First-principles data

DFT-PBE run on Zr2As3P (#6), neutral missing P atom (v_P) (7-fold site), 24-atom host supercell finished: avg. 1NN radial relaxation around the defect (+ outward, − inward) = 0.031 Å, largest atomic shift in the host crystal = 0.112 Å
DFT-PBE run on HfZrO4 (P-4m2), neutral Hf vacancy, 24-atom cell finished: avg. 1NN radial relaxation around the defect (+ outward, − inward) = 0.113 Å, largest atomic shift in the host crystal = 0.203 Å
DFT-PBEsol run on In2Ga3N5 (C2), neutral N vacancy (site 1 of 3), 30-atom cell finished: avg. 1NN radial relaxation around the defect (+ outward, − inward) = -0.001 Å, largest atomic shift in the host crystal = 0.296 Å
DFT-PBEsol run on NiCuSi (#216), neutral antisite Cu on the Ni sublattice (Cu_Ni), 24-atom host supercell finished: avg. 1NN radial relaxation around the defect (+ outward, − inward) = 0.038 Å, largest atomic shift in the host crystal = 0.092 Å
rev-vdW-DF2 run on GeBiSbTe4 (#160), neutral antisite Te on the Bi sublattice (Te_Bi), 28-atom host supercell finished: avg. 1NN radial relaxation around the defect (+ outward, − inward) = 0.003 Å, largest atomic shift in the host crystal = 0.151 Å
DFT-PBE run on Hf2ZrMoO8 (#38), neutral missing O atom (v_O) (site 3 of 6), 24-atom host supercell finished: avg. 1NN radial relaxation around the defect (+ outward, − inward) = -0.086 Å, largest atomic shift in the host crystal = 0.206 Å
DFT (r2SCAN) run on MoAl5 (#2), neutral missing Al atom (v_Al) (next to 10 Al and 2 Mo), 36-atom host supercell finished: avg. 1NN radial relaxation around the defect (+ outward, − inward) = -0.061 Å, largest atomic shift in the host crystal = 0.222 Å
DFT-PBEsol run on Mg3Zn5O8 (#156), neutral missing Mg atom (v_Mg) (site 3 of 3), 48-atom host supercell finished: avg. 1NN radial relaxation around the defect (+ outward, − inward) = 0.235 Å, largest atomic shift in the host crystal = 0.295 Å
DFT-PBEsol run on FeCoPd (#44), neutral antisite Pd on the Co sublattice (Pd_Co), 27-atom host supercell finished: avg. 1NN radial relaxation around the defect (+ outward, − inward) = 0.035 Å, largest atomic shift in the host crystal = 0.091 Å
DFT-PBE run on zinc-blende AlAs (F-43m), neutral Al vacancy, 54-atom cell finished: avg. 1NN radial relaxation around the defect (+ outward, − inward) = -0.081 Å, largest atomic shift in the host crystal = 0.081 Å
PBE+D3(BJ) run on silicon diphosphide (#55), neutral missing Si atom (v_Si) (site 1 of 2), 48-atom host supercell finished: avg. 1NN radial relaxation around the defect (+ outward, − inward) = -0.283 Å, largest atomic shift in the host crystal = 1.197 Å
PBE+D3(BJ) run on TiPBr (#156), neutral missing Ti atom (v_Ti), 27-atom host supercell finished: avg. 1NN radial relaxation around the defect (+ outward, − inward) = 0.343 Å, largest atomic shift in the host crystal = 1.197 Å
DFT-PBEsol run on CoTe2 (Pnnm), neutral Te vacancy, 24-atom cell finished: avg. 1NN radial relaxation around the defect (+ outward, − inward) = 0.210 Å, largest atomic shift in the host crystal = 0.288 Å
DFT-PBEsol run on BST50 (#8), neutral missing Ti atom (v_Ti) (site 1 of 2), 30-atom host supercell finished: avg. 1NN radial relaxation around the defect (+ outward, − inward) = 0.119 Å, largest atomic shift in the host crystal = 0.185 Å
DFT-PBEsol run on NaBeSb (#194), neutral missing Sb atom (v_Sb), 24-atom simulation cell, -1.6% equibiaxial strain parallel to (0001) finished: avg. 1NN radial relaxation around the defect (+ outward, − inward) = -0.032 Å, largest atomic shift in the host crystal = 0.049 Å
DFT-PBEsol run on InGa3As4 (#160), neutral antisite Ga on the In sublattice (Ga_In), 32-atom host supercell finished: avg. 1NN radial relaxation around the defect (+ outward, − inward) = -0.112 Å, largest atomic shift in the host crystal = 0.135 Å
DFT-PBE run on GeSi2 (#8), neutral antisite Si on the Ge sublattice (Si_Ge) (site 3 of 4), 36-atom host supercell finished: avg. 1NN radial relaxation around the defect (+ outward, − inward) = -0.042 Å, largest atomic shift in the host crystal = 0.047 Å
DFT (r2SCAN) run on GeSi2C2Sn (#119), neutral missing Sn atom (v_Sn), 30-atom host supercell finished: avg. 1NN radial relaxation around the defect (+ outward, − inward) = 0.161 Å, largest atomic shift in the host crystal = 0.165 Å
PBE+D3(BJ) run on Mo2S3Se (#31), neutral missing S atom (v_S) (site 1 of 3), 24-atom host supercell finished: avg. 1NN radial relaxation around the defect (+ outward, − inward) = -0.024 Å, largest atomic shift in the host crystal = 0.050 Å
DFT-PBE run on Mo3B2 (P4/mbm), neutral Mo vacancy (6-fold site), 30-atom cell finished: avg. 1NN radial relaxation around the defect (+ outward, − inward) = -0.032 Å, largest atomic shift in the host crystal = 0.061 Å
DFT-PBE run on NaAlGe (#129), neutral missing Na atom (v_Na), 24-atom host supercell finished: avg. 1NN radial relaxation around the defect (+ outward, − inward) = -0.052 Å, largest atomic shift in the host crystal = 0.118 Å
DFT-PBEsol run on Si5Ge3 (#1), neutral missing Si atom (v_Si) (site 2 of 5), 32-atom host supercell finished: avg. 1NN radial relaxation around the defect (+ outward, − inward) = -0.115 Å, largest atomic shift in the host crystal = 0.416 Å
rVV10 run on W4Se5Te3 (#6), neutral antisite W on the Se sublattice (W_Se) (site 2 of 5), 24-atom host supercell finished: avg. 1NN radial relaxation around the defect (+ outward, − inward) = -0.183 Å, largest atomic shift in the host crystal = 0.235 Å
DFT-PBEsol run on Ga2Al3As3Sb2 (#1), neutral antisite Al on the Sb sublattice (Al_Sb) (next to 3 Al and 1 Ga), 30-atom host supercell finished: avg. 1NN radial relaxation around the defect (+ outward, − inward) = -0.096 Å, largest atomic shift in the host crystal = 0.145 Å